MoSi2 (I4/mmm), In migration by the interstitial mechanism; optB86b-vdW on r²SCAN geometries (remark: not checked against measurements; a lower, disordered structure isn't counted); migration barrier (within the (001) plane) 1.84 eV; upper bound on the migration barrier (in all three dimensions) 3.38 eV
diffusion of the pair of substitutional Ru and a vacancy on Ni sites in bulk MnP-type NiSi; DFT-PBEsol (remark: not checked against measurements); migration barrier 2.81 eV
nickel disilicide (No. 225), Cr diffusion by exchange with a vacancy, on Ni's site, paired with a vacancy of Ni; optB86b-vdW on r²SCAN geometries (remark: not checked against measurements; activation energies built on it missed their lab check); migration barrier (in all three dimensions) 3.43 eV; top of the highest hop in which the guest moves (above the lowest guest-vacancy pair) 3.43 eV
rhodium monosilicide (No. 62), Ni diffusion by exchange with a vacancy, on Si's site, paired with a vacancy of Si, axes b < a < c; optB86b-vdW on r²SCAN geometries (remark: not checked against measurements; activation energies built on it missed their lab check); migration barrier (along [010]) 0.40 eV; upper bound on the migration barrier (in all three dimensions) 1.64 eV; top of the highest hop in which the guest moves (above the lowest guest-vacancy pair) 0.22 eV
cubic scandium sesquioxide (No. 206), migration of the Co interstitial, path: the lowest for long-range travel, charge +1; DFT-HSE06 (remark: not checked against measurements); migration barrier 1.57 eV; migration volume (positive if pressure raises the barrier) 4.3 Å³
tantalum(III) nitride (No. 189), Re diffusion by exchange with a vacancy, on Ta's site, paired with a vacancy of Ta; RPBE on r²SCAN geometries (remark: not checked against measurements; activation energies built on it missed their lab check); migration barrier (along [001]) 3.83 eV; upper bound on the migration barrier (within the (001) plane) 5.21 eV; upper bound on the migration barrier (in all three dimensions) 5.68 eV; top of the highest hop in which the guest moves (above the lowest guest-vacancy pair) 3.11 eV
diffusion of the pair of substitutional Zn and a vacancy on Al sites along the coincidence interface of Al3Sc(111) with O-terminated α-quartz SiO2(0001), matched at 3:4 surface cells, rotated by 30°, SiO2 strained by 1.7% and 1.7%; DFT-PBEsol (remark: the same calculation in r2SCAN missed its lab check; an idealized interface; a lower structure may exist); migration barrier (along [10-1]) 2.53 eV; migration barrier (along [-12-1]) 2.53 eV; migration barrier in the easiest direction minus the bulk's 1.51 eV; migration barrier in the easiest direction minus the bulk's, plus the segregation energy -0.42 eV
molybdenum (No. 229), Ir diffusion by exchange with a vacancy, on Mo's site, paired with a vacancy of Mo; PBEsol on r²SCAN geometries (remark: not checked against measurements); migration barrier (in all three dimensions) 1.14 eV; top of the highest hop in which the guest moves (above the lowest guest-vacancy pair) 0.99 eV; solute-vacancy binding energy (positive if they attract) 0.53 eV
iridium monosilicide (No. 62), Ru diffusion by exchange with a vacancy, on Ir's site, paired with a vacancy of Ir, axes b < a < c; DFT-r2SCAN (remark: not checked against measurements; an upper bound; activation energies built on it missed their lab check); migration barrier (within the (100) plane) 2.90 eV; upper bound on the migration barrier (in all three dimensions) 3.10 eV; top of the highest hop in which the guest moves (above the lowest guest-vacancy pair) 2.64 eV
diffusion of the interstitial B along the Σ3 (111)[1-10] symmetric tilt grain boundary in CsCl-type RhAl; RPBE (remark: not checked against measurements); migration barrier (along [1-10]) 1.40 eV; migration barrier (along [11-2]) 1.40 eV; migration barrier in the easiest direction minus the bulk's 0.81 eV; migration barrier in the easiest direction minus the bulk's, plus the segregation energy -2.08 eV
Nb4N3 (I4/mmm), Re migration by the interstitial mechanism; DFT-r2SCAN (remark: not checked against measurements; a lower path may be missing); migration barrier (within the (001) plane) 2.64 eV; migration barrier (in all three dimensions) 2.88 eV; solution energy at the highest saddle (against bulk Re) 9.95 eV
diffusion of the substitutional Ag–V_Al complex along the [1-10]-axis Σ3 (112) symmetric tilt grain boundary of IrAl (CsCl type); DFT-r2SCAN (remark: not checked against measurements); migration barrier (along [1-10]) 2.51 eV
W (Im-3m), Ga migration by the vacancy mechanism, path: the lowest for long-range travel, on W's site, paired with a vacancy of W; DFT-PBEsol; migration barrier 2.02 eV
tantalum diboride (No. 191), Ge diffusion by exchange with a vacancy, on Ta's site, paired with a vacancy of Ta; DFT-r2SCAN (remark: not checked against measurements; the ideal crystal is unstable in this method; activation energies built on it missed their lab check); migration barrier (within the (001) plane) 4.51 eV; upper bound on the migration barrier (in all three dimensions) 7.99 eV; top of the highest hop in which the guest moves (above the lowest guest-vacancy pair) 0.74 eV
zinc-blende AlAs (F-43m), N migration by the vacancy mechanism, path: the lowest for long-range travel, on As's site, paired with a vacancy of As, charge -1; DFT-HSE06 (remark: not checked against measurements); migration barrier 2.28 eV; migration volume (positive if pressure raises the barrier) 0.3 Å³; slope of the migration barrier with tensile biaxial strain in the (001) plane (minimum over orientations) -197 meV/%; slope of the migration barrier with tensile biaxial strain in the (001) plane (maximum over orientations) 219 meV/%; slope of the migration barrier with tensile strain under uniaxial stress along [110] (minimum over orientations) -135 meV/%; slope of the migration barrier with tensile strain under uniaxial stress along [110] (maximum over orientations) 126 meV/%
diffusion of the Ti self-interstitial in bulk rock-salt TiN; DFT-PBEsol (remark: not checked against measurements); migration barrier 0.09 eV
diffusion of the substitutional Mg–V_Ru complex along the [1-10]-axis Σ3 (111) symmetric tilt grain boundary of RuAl (CsCl type); DFT-r2SCAN (remark: not checked against measurements); migration barrier (along [1-10]) 2.95 eV; migration barrier (along [11-2]) 2.95 eV; migration barrier in the easiest direction minus the bulk's 0.60 eV; migration barrier in the easiest direction minus the bulk's, plus the segregation energy -0.63 eV
Al3Ru2 (No. 139), Os diffusion by exchange with a vacancy, on Al's site, paired with a vacancy of Al; RPBE on r²SCAN geometries (remark: not checked against measurements; an upper bound; activation energies built on it missed their lab check); migration barrier (within the (001) plane) 0.97 eV; upper bound on the migration barrier (in all three dimensions) 2.68 eV; top of the highest hop in which the guest moves (above the lowest guest-vacancy pair) 0.67 eV
hafnium(III) nitride (No. 225), migration of the In interstitial; DFT-r2SCAN (remark: not checked against measurements); migration barrier (in all three dimensions) 3.29 eV; solution energy at the highest saddle (against bulk In) 16.32 eV; energy of the true interstitial above the lowest form, where it takes a host atom's site 2.81 eV; migration barrier as a true interstitial, never resting on a host atom's site 0.48 eV
tantalum heminitride (No. 162), Ge diffusion by exchange with a vacancy, on Ta's site, paired with a vacancy of Ta; PBEsol on r²SCAN geometries (remark: not checked against measurements; activation energies built on it missed their lab check); migration barrier (along [001]) 3.84 eV; upper bound on the migration barrier (in all three dimensions) 3.84 eV; top of the highest hop in which the guest moves (above the lowest guest-vacancy pair) 3.84 eV
AlSc (No. 221), Pt diffusion by exchange with a vacancy, on Al's site, paired with a vacancy of Al; optB86b-vdW on r²SCAN geometries (remark: not checked against measurements; the whole cell distorts, so it may depend on the cell's size; an upper bound; activation energies built on it missed their lab check); migration barrier (in all three dimensions) 2.58 eV; top of the highest hop in which the guest moves (above the lowest guest-vacancy pair) 2.23 eV
dipalladium silicide (No. 189), Ta diffusion by exchange with a vacancy, on Pd's site, paired with a vacancy of Pd; PBEsol on r²SCAN geometries (remark: not checked against measurements; activation energies built on it missed their lab check); migration barrier (along [001]) 1.76 eV; upper bound on the migration barrier (in all three dimensions) 1.91 eV; top of the highest hop in which the guest moves (above the lowest guest-vacancy pair) 1.63 eV
Ti2AlC (P63/mmc), In migration by the vacancy mechanism, on Al's site, paired with a vacancy of Al; PBEsol on r²SCAN geometries (remark: not checked against measurements; activation energies built on it missed their lab check); migration barrier (within the (001) plane) 0.85 eV; top of the highest hop in which the guest moves (above the lowest guest-vacancy pair) 0.72 eV
diffusion of the pair of substitutional Sn and a vacancy on Si sites along the (113) twin boundary in C54 TiSi2, with a the shortest axis and c the longest; DFT-PBEsol (remark: not checked against measurements); migration barrier (along [1-10]) 1.80 eV; migration barrier (in the plane, perpendicular to [1-10]) 2.69 eV; migration barrier in the easiest direction minus the bulk's 0.87 eV; migration barrier in the easiest direction minus the bulk's, plus the segregation energy -1.81 eV
diffusion of the pair of substitutional P and a vacancy on Al sites along the (211) twin boundary in θ-CuAl2; DFT-r2SCAN (remark: not checked against measurements; a lower path may exist); migration barrier (along [01-1]) 1.01 eV; migration barrier (in the plane, perpendicular to [01-1]) 1.01 eV; migration barrier in the easiest direction minus the bulk's 0.10 eV; migration barrier in the easiest direction minus the bulk's, plus the segregation energy -0.56 eV
zirconium(IV) carbide (No. 225), Ag diffusion by exchange with a vacancy, on Zr's site, paired with a vacancy of Zr; RPBE on r²SCAN geometries (remark: not checked against measurements; a lower resting form isn't counted; an upper bound; a lower path may be missing; activation energies built on it missed their lab check); migration barrier (in all three dimensions) 4.14 eV; top of the highest hop in which the guest moves (above the lowest guest-vacancy pair) 3.37 eV
iridium(IV) oxide (No. 136), vanadium diffusion by exchange with a vacancy, on Ir's site, paired with a vacancy of Ir; PBEsol on r²SCAN geometries (remark: not checked against measurements; activation energies built on it missed their lab check); migration barrier (in all three dimensions) 4.98 eV; top of the highest hop in which the guest moves (above the lowest guest-vacancy pair) 3.66 eV
ruthenium monosilicide (No. 221), W diffusion by exchange with a vacancy, on Ru's site, paired with a vacancy of Ru; DFT-r2SCAN (remark: not checked against measurements; activation energies built on it missed their lab check); migration barrier (in all three dimensions) 3.74 eV; top of the highest hop in which the guest moves (above the lowest guest-vacancy pair) 3.74 eV
Ni3Si (Pm-3m), Be migration by the vacancy mechanism, on Ni's site, paired with a vacancy of Ni; optB86b-vdW on r²SCAN geometries (remark: not checked against measurements; an upper bound; activation energies built on it missed their lab check); migration barrier (in all three dimensions) 0.96 eV; top of the highest hop in which the guest moves (above the lowest guest-vacancy pair) 0.82 eV
4H-carborundum, S–vacancy pair moving on the Si sublattice, path: the lowest for long-range travel within one plane, charge +1; DFT-HSE06 (remark: not checked against measurements); migration barrier 6.31 eV
Ti (P63/mmc), Ni migration by the vacancy mechanism, on Ti's site, paired with a vacancy of Ti; DFT-r2SCAN (remark: not checked against measurements; a lower path may be missing); migration barrier (within the (001) plane) 0.92 eV; top of the highest hop in which the guest moves (above the lowest guest-vacancy pair) 0.92 eV
columbium carbide (No. 225), Ta diffusion by exchange with a vacancy, on Nb's site, paired with a vacancy of Nb; RPBE on r²SCAN geometries (remark: not checked against measurements; the ideal crystal is unstable in this method; activation energies built on it missed their lab check); migration barrier (in all three dimensions) 5.06 eV; top of the highest hop in which the guest moves (above the lowest guest-vacancy pair) 5.06 eV